r2SCAN meta-GGA run on hexagonal ZrCo₃B₂ (space group P6/mmm, #191) finished: mean Bader charge (Zr) = 1.73 e, mean Bader charge (Co) = -0.28 e, mean Bader charge (B) = -0.45 e